Calculated properties

formula	case	theory	remark	XPS chemical shift of Ni 2p3/2 from the substrate component [eV]	initial-state Ni 2p3/2 chemical shift referenced to the substrate signal [eV]	core-hole screening contribution to the Ni 2p3/2 BE shift relative to the substrate signal [eV]
bare NiSi(010), in the setting Pnma, whose b is the shortest axis	surface Ni atom (bonded to 4 Si, and to Cl and W of the adsorbate; 0.2 Å above the adsorbate-free surface's top heavy atom) beside intact adsorbed WCl5, coverage 0.89 per nm²	r2SCAN ΔSCF on r2SCAN+rVV10 geometries	its lab check passed, but had no case like this; the thin slab distorts; the surface is metastable, as it has a lower form; at best metastable, as a reacted form is lower	-0.81	-0.72	-0.09